First-principles data

Calculations on trigonal TiSnS4 (#164) with vdW-DF yield a volume of 23 Å³ per atom.